Calculated properties

Within BEEF-vdW on rev-vdW-DF2 geometries, an ordered monolayer of the amine C12H27N (R-NH2 → RNH2*, R = dodecyl) on bare monoclinic HfO2(-111) (remark: this kind of calculation missed its lab check) is found to have an optimal packing density in terms of energy per molecule, comparing 2.29 and 4.58 of 2.29 molecules/nm². An ordered monolayer of the phosphonic acid C12H27O3P (R-PO(OH)2 → RPO3* + H2, R = dodecyl) on bare Ru(0001) surface was studied in r2SCAN+rVV10 on rev-vdW-DF2 geometries (remark: this kind of calculation missed its lab check), where its packing density with the lowest energy per molecule among 3.17, 3.97 and 4.54 equals 4.54 molecules/nm². Within rev-vdW-DF2, an ordered monolayer of the phosphonic acid C12H24F3O3P (R-PO(OH)2 → RPO3H* + ½ H2, R = 12,12,12-trifluorododecyl) on bare Cu(111) surface (remark: this kind of calculation missed its lab check) is found to have a packing density with the lowest energy per molecule among 3.04, 3.64 and 4.55 of 4.55 molecules/nm². Within BEEF-vdW on rev-vdW-DF2 geometries, an ordered monolayer of the carboxylic acid C19H38O2 (R-COOH → RCOO* + H*, R = octadecyl, H* on a surface anion) on bare α-Al2O3(0001) (remark: this kind of calculation missed its lab check; at one density or more, a surface atom has sunk, which raises the work function, and another form may be as low) is found to have a packing density with the lowest energy per molecule among 2.56, 3.41 and 5.11 of 3.41 molecules/nm².